Relaxed structures from a DFT study of the aqueous cleavage of the Ge-Se bond of GeH2(OH)-SeGeH3 (a cluster model of GeSe) by HF; 3 further explicit waters

They can include metastable forms and fragments. Learned potentials proposed many of the starting structures.

The reactants' complex (1 F, 2 Ge, 13 H, 4 O and 1 Se atoms, singlet), relaxed in B3LYP-D4 in a continuum of water:
21
pbc="F F F"
O 1.425 -0.058 -1.385
Ge 0.701 1.578 -1.799
Se -0.387 2.512 0.088
Ge -2.391 1.181 0.034
F 3.057 -0.262 0.356
O -0.423 -1.919 -0.964
O 1.07 0.188 2.243
O -0.395 -2.08 1.751
H 0.722 -0.762 -1.245
H 1.919 2.444 -2.127
H -0.294 1.311 -2.933
H -2.484 0.527 -1.353
H -2.303 0.128 1.146
H -3.554 2.153 0.286
H 1.865 0.028 1.694
H 2.362 -0.168 -0.408
H -0.458 -2.013 0.024
H 0.595 0.887 1.75
H 0.138 -1.277 1.984
H -1.291 -1.567 -1.215
H 0.125 -2.831 2.072

The products' complex (1 F, 2 Ge, 13 H, 4 O and 1 Se atoms, singlet), relaxed in B3LYP-D4 in a continuum of water:
21
pbc="F F F"
O 0.583 0.858 1.594
Ge 0.982 -0.61 2.546
Se -2.524 1.006 0.598
Ge -2.209 -1.09 -0.414
F 1.398 -1.846 1.294
O -0.585 2.212 -1.826
O 1.608 -1.29 -1.406
O 1.518 1.203 -0.791
H -0.389 0.908 1.354
H 2.3 -0.358 3.265
H -0.25 -1.166 3.247
H -1.46 -2.065 0.523
H -1.383 -0.969 -1.719
H -3.562 -1.744 -0.786
H 0.768 -1.521 -1.835
H -0.589 3.182 -1.809
H -1.254 1.938 -1.144
H 1.524 -1.635 -0.493
H 0.708 1.643 -1.259
H 1.239 1.109 0.185
H 1.577 0.234 -1.127

An intermediate (1 F, 2 Ge, 13 H, 4 O and 1 Se atoms, singlet), relaxed in B3LYP-D4 in a continuum of water:
21
pbc="F F F"
O -1.728 0.028 0.377
Ge -1.534 0.205 -1.459
Se -1.739 -2.354 -1.805
Ge 0.326 -2.984 -0.841
F -1.469 2.151 -1.096
O 2.342 -0.438 1.333
O 0.316 3.147 0.505
O 0.185 0.942 1.773
H -1.909 -0.905 0.583
H -2.808 0.452 -2.27
H -0.085 0.28 -1.947
H 1.39 -1.915 -1.181
H 0.213 -3.099 0.694
H 0.761 -4.345 -1.421
H -0.382 2.871 -0.15
H 2.295 -0.867 0.462
H 3.129 0.129 1.291
H 0.307 1.875 1.347
H -0.051 3.909 0.98
H -0.59 0.515 1.23
H 1.03 0.406 1.591

An intermediate (1 F, 2 Ge, 13 H, 4 O and 1 Se atoms, singlet), relaxed in B3LYP-D4 in a continuum of water:
21
pbc="F F F"
O 1.392 0.77 2.49
Ge 1.58 0.204 0.231
Se 0.295 -1.716 0.821
Ge 0.103 -2.772 -1.323
F 1.625 -0.069 -1.634
O -2.089 0.66 0.058
O -1.125 1.745 2.428
O -0.751 1.162 -2.366
H 0.464 1.127 2.569
H 3.08 0.095 0.498
H 0.883 1.557 0.138
H 1.496 -3.082 -1.888
H -0.656 -4.071 -0.996
H -0.714 -1.89 -2.277
H 1.447 0.027 3.113
H -1.667 -0.192 0.28
H -1.648 0.909 -0.789
H -1.475 1.462 1.547
H -1.132 2.714 2.405
H 0.098 0.687 -2.239
H -1.205 0.673 -3.069

The products' complex (1 F, 2 Ge, 13 H, 4 O and 1 Se atoms, singlet), relaxed in B3LYP-D4 in a continuum of water:
21
pbc="F F F"
O -1.648 0.71 1.019
Ge -0.661 1.544 2.25
Se 2.393 1.751 -0.958
Ge 2.502 -0.629 -0.662
F 0.758 0.472 2.501
O -1.626 -2.003 0.59
O -1.038 -1.556 -2.07
O -0.961 1.155 -1.537
H -1.237 -1.812 -1.136
H -0.079 2.854 1.724
H -1.42 1.49 3.572
H 2.668 -1.178 -2.087
H 3.718 -0.972 0.213
H 1.201 -1.119 -0.019
H -1.389 0.94 0.08
H -1.675 -1.051 0.853
H -2.518 -2.352 0.735
H 2.116 2.019 0.464
H -0.139 -1.88 -2.231
H -0.948 0.207 -1.819
H -0.017 1.408 -1.482
